Calculated properties

Task: estimate the PBE0-D3(BJ)//ωB97X-D3(BJ) result for the gas-phase silylation PtCl2(CO)2 + SiH4 → Pt(SiH3)Cl(CO)2 + HCl (remark: not checked against measurements).
Answer: transition-state enthalpy at 298 K (relative to the separated reactants, singlet path, step 2 of 2) 88.1 kJ/mol